First-principles data

A suspended (010)-oriented film, 0.9 nm in thickness, of titanium disilicide in Cmcm, orthorhombic (6 atomic layers thick, Si surface and Ti subsurface layers on each side, 1.99 Å apart before relaxation) was studied in DFT (r2SCAN) (remark: not checked against measurements), where its E − E_bulk per atom (0 K, μ of excess atoms set to that of diamond-cubic Si) equals 0.392 eV atom⁻¹ and its surface energy per nominal area at 0 K (excess atoms referenced to diamond-cubic Si) equals 2.00 J m-2.
Within RPBE on rescaled r²SCAN geometries, a free-standing wire, 0.48 nm across and running along [100], of PtAl in P2_13, cubic (wire stoichiometry Al3Pt3, 6 atoms in the 1D unit cell) (remark: not checked against measurements; partly reconstructed from the ideal cut) is found to have an E − E_bulk per atom at 0 K of 1.142 eV atom⁻¹ and an excess energy per unit nominal surface area at 0 K of 1.46 J m-2.
Within r²SCAN on rescaled PBEsol geometries, a free-standing 4.07 nm thick (111) film of Pt in Fm-3m (18 atomic layers) (remark: not checked against measurements) is found to have an E − E_bulk per atom at 0 K of 0.078 eV atom⁻¹ and an excess energy per unit nominal surface area at 0 K of 1.67 J m-2.
Within PBEsol on rescaled r²SCAN geometries, a free-standing 1.16 nm diameter [110] nanowire of Al3Sc in Pm-3m (36 atoms per repeat, as Al27Sc9) (remark: not checked against measurements) is found to have an E − E_bulk per atom at 0 K of 0.596 eV atom⁻¹ and an excess energy per unit nominal surface area at 0 K of 1.64 J m-2.
Within PBEsol on rescaled r²SCAN geometries, a free-standing wire, 2.66 nm across and running along [110], of aluminium in Fm-3m, cubic (99 atoms per unit cell) (remark: not checked against measurements) is found to have an E − E_bulk per atom at 0 K of 0.165 eV atom⁻¹ and an excess energy per unit nominal surface area at 0 K of 1.09 J m-2.
Within PBEsol on rescaled r²SCAN geometries, a free-standing wire, 1.02 nm across and running along [100], of niobium monoarsenide in I4_1md, tetragonal (wire stoichiometry Nb8As8, 16 atoms in the 1D unit cell) (remark: not checked against measurements; partly reconstructed from the ideal cut) is found to have an E − E_bulk per atom at 0 K of 0.901 eV atom⁻¹ and an excess energy per unit nominal surface area at 0 K of 2.11 J m-2.
A suspended (111)-oriented film, 0.77 nm in thickness, of rhodium aluminide in Pm-3m, cubic (9-layer slab, Al-terminated on both sides) was studied in RPBE on rescaled r²SCAN geometries (remark: not checked against measurements), where its excess energy with respect to bulk at 0 K with metallic aluminum as the reference for surplus atoms equals 0.295 eV atom⁻¹ and its excess energy normalised by nominal surface area (T = 0 K, extra atoms referred to aluminum metal) equals 1.35 J m-2.
A free-standing wire, 0.76 nm across and running along [001], of platinum monosilicide in Pnma, orthorhombic (wire stoichiometry Pt9Si9, 18 atoms in the 1D unit cell) was studied in PBEsol on rescaled r²SCAN geometries (remark: not checked against measurements; partly reconstructed from the ideal cut), where its E − E_bulk per atom at 0 K equals 0.913 eV atom⁻¹ and its excess energy per unit nominal surface area at 0 K equals 1.86 J m-2.
Within RPBE on rescaled r²SCAN geometries, a suspended (110)-oriented film, 3.03 nm in thickness, of copper in Fm-3m, cubic (24-atomic-layer-thick film) (remark: not checked against measurements) is found to have an E − E_bulk per atom at 0 K of 0.064 eV atom⁻¹ and an excess energy per unit nominal surface area at 0 K of 1.28 J m-2.
Within DFT (r2SCAN), a suspended (0001)-oriented film, 0.43 nm in thickness, of osmium in P6_3/mmc, hexagonal (2-atomic-layer-thick film) (remark: not checked against measurements) is found to have an E − E_bulk per atom at 0 K of 1.222 eV atom⁻¹ and an excess energy per unit nominal surface area at 0 K of 3.01 J m-2.
Within RPBE on rescaled r²SCAN geometries, a free-standing 1.14 nm thick (110) film of WSi2 in I4/mmm (5 atomic layers) (remark: not checked against measurements) is found to have an E − E_bulk per atom at 0 K of 0.321 eV atom⁻¹ and an excess energy per unit nominal surface area at 0 K of 2.13 J m-2.
Within PBEsol on rescaled r²SCAN geometries, a free-standing wire, 0.57 nm across and running along [100], of metallic silver in Fm-3m, cubic (6 atoms per unit cell) (remark: not checked against measurements) is found to have an E − E_bulk per atom at 0 K of 0.940 eV atom⁻¹ and an excess energy per unit nominal surface area at 0 K of 1.27 J m-2.
A free-standing wire, 0.55 nm across and running along [110], of ruthenium monosilicide in Pm-3m, cubic (wire stoichiometry Ru4Si4, 8 atoms in the 1D unit cell) was studied in RPBE on rescaled r²SCAN geometries (remark: not checked against measurements), where its E − E_bulk per atom at 0 K equals 1.308 eV atom⁻¹ and its excess energy per unit nominal surface area at 0 K equals 2.29 J m-2.
A free-standing wire, 0.96 nm across and running along [110], of elemental rhodium in Fm-3m, cubic (14 atoms per unit cell) was studied in PBEsol on rescaled r²SCAN geometries (remark: not checked against measurements), where its E − E_bulk per atom at 0 K equals 1.002 eV atom⁻¹ and its excess energy per unit nominal surface area at 0 K equals 2.82 J m-2.
Within PBEsol on rescaled r²SCAN geometries, a free-standing wire, 0.75 nm across and running along [2-1-10], of tantalum(III) nitride in P-6m2, hexagonal (wire stoichiometry Ta6N6, 12 atoms in the 1D unit cell) (remark: not checked against measurements) is found to have an E − E_bulk per atom at 0 K of 1.279 eV atom⁻¹ and an excess energy per unit nominal surface area at 0 K of 3.59 J m-2.
A suspended (111)-oriented film, 0.76 nm in thickness, of cobalt monosilicide in P2_13, cubic (asymmetric slab of 12 atomic layers, Co-terminated top surface cut 0.71 Å above the next Si layer) was studied in RPBE on rescaled r²SCAN geometries (remark: not checked against measurements), where its E − E_bulk per atom at 0 K equals 0.371 eV atom⁻¹ and its excess energy per unit nominal surface area at 0 K equals 2.08 J m-2.
A free-standing wire, 0.6 nm across and running along [100], of copper dialuminide in I4/mcm, tetragonal (wire stoichiometry Al8Cu4, 12 atoms in the 1D unit cell) was studied in DFT (r2SCAN) (remark: not checked against measurements; partly reconstructed from the ideal cut), where its E − E_bulk per atom at 0 K equals 0.914 eV atom⁻¹ and its excess energy per unit nominal surface area at 0 K equals 1.54 J m-2.
A free-standing wire, 0.84 nm across and running along [2-1-10], of niobium disilicide in P6_222, hexagonal (wire stoichiometry Nb6Si12, 18 atoms in the 1D unit cell) was studied in PBEsol on rescaled r²SCAN geometries (remark: not checked against measurements; partly reconstructed from the ideal cut), where its E − E_bulk per atom at 0 K equals 0.971 eV atom⁻¹ and its excess energy per unit nominal surface area at 0 K equals 2.24 J m-2.
Within PBEsol on rescaled r²SCAN geometries, a free-standing wire, 1.06 nm across and running along [100], of elemental tantalum in Im-3m, cubic (16 atoms per unit cell) (remark: not checked against measurements; run without spin, though it may be magnetic) is found to have an E − E_bulk per atom at 0 K of 1.151 eV atom⁻¹ and an excess energy per unit nominal surface area at 0 K of 2.73 J m-2.
Within DFT (r2SCAN), a free-standing wire, 0.48 nm across and running along [001], of titanium monosilicide in Pnma, orthorhombic (wire stoichiometry Ti3Si3, 6 atoms in the 1D unit cell) (remark: not checked against measurements; partly reconstructed from the ideal cut; magnetic here, unlike the bulk, perhaps spuriously) is found to have an E − E_bulk per atom at 0 K of 1.581 eV atom⁻¹ and an excess energy per unit nominal surface area at 0 K of 2.04 J m-2.
A free-standing 0.45 nm thick (110) film of MoSi2 in I4/mmm (2 atomic layers) was studied in RPBE on rescaled r²SCAN geometries (remark: not checked against measurements), where its E − E_bulk per atom at 0 K equals 0.736 eV atom⁻¹ and its excess energy per unit nominal surface area at 0 K equals 1.96 J m-2.
A free-standing 1.86 nm thick (100) film of NiAl in Pm-3m (13 atomic layers, both faces Al-terminated) was studied in RPBE on rescaled r²SCAN geometries (remark: not checked against measurements), where its excess energy with respect to bulk at 0 K with metallic aluminum as the reference for surplus atoms equals 0.105 eV atom⁻¹ and its excess energy normalised by nominal surface area (T = 0 K, extra atoms referred to aluminum metal) equals 1.29 J m-2.
Within PBEsol on rescaled r²SCAN geometries, a free-standing wire, 1.33 nm across and running along [111], of IrAl in Pm-3m, cubic (wire stoichiometry Al27Ir27, 54 atoms in the 1D unit cell) (remark: not checked against measurements) is found to have an E − E_bulk per atom at 0 K of 0.637 eV atom⁻¹ and an excess energy per unit nominal surface area at 0 K of 2.54 J m-2.
Within PBEsol on rescaled r²SCAN geometries, a free-standing wire, 1.2 nm across and running along [100], of cobalt disilicide in Fm-3m, cubic (wire stoichiometry Co16Si32, 48 atoms in the 1D unit cell) (remark: not checked against measurements) is found to have an E − E_bulk per atom at 0 K of 0.589 eV atom⁻¹ and an excess energy per unit nominal surface area at 0 K of 2.26 J m-2.